DFT results

VIrCoGa (F-43m), neutral Ir vacancy, 32-atom cell, from the pure elements; GGA-PBEsol; formation enthalpy: 1.65 eV